Calculated properties

compound	case	functional	remark	Zn 2p XPS binding energy shift vs. the mean over Zn atoms in the defect-free film [eV]
low-density amorphous InGaZnO4 (5.53 g/cm³)	Zn atom (neighbours O at 1.90 and 1.96 Å; H at 1.55 Å; nearest metal Zn at 2.98 Å; 1.55 Å from the defect) at an O vacancy holding two H (charge 0; as two H on metals; the missing O was bonded to 3 In and 1 Ga; nearest metals Ga at 1.9 Å, In at 2.3 Å, In at 2.4 Å, In at 2.8 Å and In at 3.6 Å)	HSE06 ΔSCF on r2SCAN geometries	not checked against measurements; a learned potential made the glass; includes a lasting rearrangement of the glass	0.46